Within r²SCAN with HSE06 band edges, the Cl<sub>S</sub> defect in BaRh<sub>2</sub>Ge<sub>4</sub>S<sub>6</sub> [Pbca] (8c site at fractional coordinates (0.0, 0.55, 0.0), growth optimized for forming this defect) is found to have a formation energy E<sub>f</sub> of the defect with charge +1 for a Fermi level at the top of the valence band of -0.11 eV.
Within r²SCAN with HSE06 band edges, C on Sb's site in RhSb2 [P21/c] (site 4e at 0.16 0.14 0.83, in the growth that favours it most) is found to have a formation energy E<sub>f</sub> of the defect with charge +1 for a Fermi level at the top of the valence band of 4.05 eV, a formation energy E<sub>f</sub> of the defect with charge 0 for a Fermi level at the top of the valence band of 4.16 eV and a formation energy E<sub>f</sub> of the defect with charge -1 for a Fermi level at the top of the valence band of 4.64 eV.
The As<sub>Al</sub> defect in ordered AlSb<sub>0.25</sub>As<sub>0.75</sub> [P-43m] (in the growth regime where the defect forms most readily) was studied in r²SCAN+rVV10 with HSE06 band edges, where its formation energy E<sub>f</sub> of the defect with charge +2 for a Fermi level at the top of the valence band equals 1.40 eV, its formation energy E<sub>f</sub> of the defect with charge +1 for a Fermi level at the top of the valence band equals 1.77 eV, its formation energy E<sub>f</sub> of the defect with charge 0 for a Fermi level at the top of the valence band equals 2.58 eV and its formation energy E<sub>f</sub> of the defect with charge -1 for a Fermi level at the top of the valence band equals 4.44 eV.
Within r²SCAN with HSE06 band edges, the H<sub>i</sub> defect in La<sub>4</sub>SiO<sub>8</sub> [Pnma] (in the growth regime where the defect forms most readily) is found to have a formation energy E<sub>f</sub> of the defect with charge +1 for a Fermi level at the top of the valence band of -1.80 eV and a formation energy E<sub>f</sub> of the defect with charge -1 for a Fermi level at the top of the valence band of 4.80 eV.